When anti-Th3P4-type Nd4Sb3 is calculated with r²SCAN+rVV10, the wavelength of the dip in R(λ) is 520 nm and the R at the reflectance dip is 32 %.

We ran r²SCAN on Y8Ge5P (I-4) and found that its wavelength of the dip in R(λ) is 410 nm and its R at the reflectance dip is 37 %.

When ScZrNiRu (F-43m) is calculated with r²SCAN, the wavelength of the dip in R(λ) is 480 nm and the R at the reflectance dip is 41 %.

When GdPdPtIn (P63mc) is calculated with r²SCAN, the wavelength of the dip in R(λ) is 430 nm and the R at the reflectance dip is 39 %.

When Y3Cu2In4 (C2/m) is calculated with r²SCAN, the wavelength of the dip in R(λ) is 460 nm and the R at the reflectance dip is 44 %.

We ran r²SCAN on MgCo2Sn4 (R-3m) and found that its wavelength of the dip in R(λ) is 430 nm and its R at the reflectance dip is 46 %.

We ran r²SCAN on YRhAu2 (I4/mmm) and found that its wavelength of the dip in R(λ) is 440 nm and its R at the reflectance dip is 42 %.

We ran r²SCAN on Ca4Au3Si (Pmm2) and found that its wavelength of the dip in R(λ) is 460 nm and its R at the reflectance dip is 35 %.

We ran r²SCAN on PaIrAl (P-62m) and found that its wavelength of the dip in R(λ) is 420 nm and its R at the reflectance dip is 44 %.

We ran r²SCAN on Hf6InAl (P4/mmm) and found that its wavelength of the dip in R(λ) is 700 nm and its R at the reflectance dip is 57 %.

When BaLa5Se6 (C2/m) is calculated with r²SCAN+rVV10, the wavelength of the dip in R(λ) is 430 nm and the R at the reflectance dip is 7 %.

We ran r²SCAN on Tb2Mg (I4/mmm) and found that its wavelength of the dip in R(λ) is 700 nm and its R at the reflectance dip is 52 %.

When Ti3Rh2Cu (P4/mmm) is calculated with r²SCAN, the wavelength of the dip in R(λ) is 520 nm and the R at the reflectance dip is 39 %.

We ran r²SCAN on LaCuAg2 (C2/c) and found that its wavelength of the dip in R(λ) is 410 nm and its R at the reflectance dip is 43 %.

When MgZrRhCu (F-43m) is calculated with r²SCAN, the wavelength of the dip in R(λ) is 600 nm and the R at the reflectance dip is 37 %.

We ran r²SCAN on HfNb (P21/m) and found that its wavelength of the dip in R(λ) is 440 nm and its R at the reflectance dip is 47 %.